| crystal | space group | theory | volume [Å³ per atom] |
|---|---|---|---|
| ordered Pd$_2$In$_{0.5}$Ga$_{2.5}$ | Cm, #8 | PET-OMat-S (machine-learned potential) | 18 |
| orthorhombic NbWRu₂Co₂ | Imm2 | DFT-PBEsol | 13 |